Calculated properties

Within r²SCAN+D3(BJ), RbAgSi₂ (space group P4/mmm) is found to have a volume of 45.0 Å³ per atom.
TaPd₂Ni (space group P4/mmm) (-3.6% isotropic strain within the (001) plane) was studied in r²SCAN+rVV10, where its net spin moment equals 0.18 Bohr magnetons per atom.
Within r²SCAN+D3(BJ)-ATM, ScInNb₂S₈ (space group P2) is found to have a volume of 21.3 Å³ per atom.
Ge₃Se₂Te (space group P2₁/m) was studied in r2SCAN meta-GGA, where its formation enthalpy equals -0.09 eV/atom.
PtSb₂ (space group Fm3̄m) was studied in optB88-vdW, where its density of states within about 0.2 eV of the Fermi energy equals 0.360 states/eV per atom and its Fermi velocity averaged over the Fermi surface equals 7.194 10⁵ m/s.
PtAgCu₂ (space group I4/mmm) was studied in GGA-PBEsol, where its lowest zone-center optical phonon frequency (negative if imaginary) equals 114.5 cm^-1.
KAgCl₂ (space group P4̄m2) was studied in GGA-PBEsol, where its lowest zone-center optical phonon frequency (negative if imaginary) equals 24.04 cm^-1.
LiNa₂AgI₄ (space group I4̄2m) was studied in MS-B86bl, where its calculated Eg equals 3.61 eV.
Within N12, NaCu3O2 (space group P2) is found to have a volume of 14.4 Å³ per atom.
Within HLE17, LuTaN2O (space group Pmc21) is found to have a calculated Eg of 1.78 eV.
Cu₂SnS₃ (space group Imm2) (biaxially strained by +2% in the (001) plane, cell otherwise fixed) was studied in MACE-MPA-0 (machine-learned potential) (remark: without LO-TO splitting), where its maximum zone-center phonon frequency (no LO-TO splitting) equals 309 cm^-1.
Within BLYP, In2S (space group R-3m) (remark: doubtful: it relaxed to a cell whose proportions differ from the given one's by over 8%) is found to have a volume of 35.3 Å³ per atom.